Q: What does r2SCAN give for Ga3 La3 Pd1 (space group No. 12)?
A: The Ga 4s electron count per atom (filled states) is 1.1, the occupied Ga 4s band centre relative to E_F is -6.03 eV, the Ga 4p electron count per atom (filled states) is 2.2 and the occupied Ga 4p band centre relative to E_F is -1.60 eV.

Task: estimate the r²SCAN+U result for Mg1 Ni1 O12 P4 (space group No. 15).
Answer: Ni 3d electron count per atom (filled states) 8.2, occupied Ni 3d band center relative to the valence band maximum -1.82 eV, P 3p electron count per atom (filled states) 1.1, occupied P 3p band center relative to the valence band maximum -5.98 eV, O 2p electron count per atom (filled states) 5.1 and occupied O 2p band center relative to the valence band maximum -3.15 eV

Task: estimate the r2SCAN result for Ga1 Mn4 Nb1 (space group No. 216).
Answer: Ga 4p electron count per atom (filled states) 2.6 and occupied Ga 4p band centre relative to E_F -3.63 eV

Task: estimate the r2SCAN result for La3 Rh3 Sn1 (space group No. 63).
Answer: Sn 5s electron count per atom (filled states) 1.3, occupied Sn 5s band centre relative to E_F -7.87 eV, Sn 5p electron count per atom (filled states) 2.7 and occupied Sn 5p band centre relative to E_F -2.67 eV

Q: What does r²SCAN+rVV10 give for BaPdSb (space group I41md)?
A: The Ba 5p electron count per atom (filled states) is 6.0, the occupied Ba 5p band centre relative to E_F is -13.27 eV, the Pd 4d electron count per atom (filled states) is 9.5, the occupied Pd 4d band centre relative to E_F is -2.66 eV, the Sb 5s electron count per atom (filled states) is 1.7 and the occupied Sb 5s band centre relative to E_F is -9.09 eV.

Q: What does r2SCAN give for LaMgPt2Si2 (space group P-3m1)?
A: The La 5d electron count per atom (filled states) is 2.1, the occupied La 5d band centre relative to E_F is -2.58 eV, the La 4f electron count per atom (filled states) is 0.2, the occupied La 4f band centre relative to E_F is -1.95 eV, the Pt 5d electron count per atom (filled states) is 9.0 and the occupied Pt 5d band centre relative to E_F is -3.97 eV.

Task: estimate the r2SCAN result for Bi2 Pd1 Zr6 (space group No. 189).
Answer: Bi 6p electron count per atom (filled states) 3.6 and occupied Bi 6p band centre relative to E_F -3.56 eV

Task: estimate the r²SCAN+rVV10 result for Bi1 Sb2 Sn1 (space group No. 166).
Answer: Sn 5s electron count per atom (filled states) 1.6, occupied Sn 5s band centre relative to E_F -6.99 eV, Sn 5p electron count per atom (filled states) 2.3, occupied Sn 5p band centre relative to E_F -3.56 eV, Bi 6s electron count per atom (filled states) 1.9 and occupied Bi 6s band centre relative to E_F -10.94 eV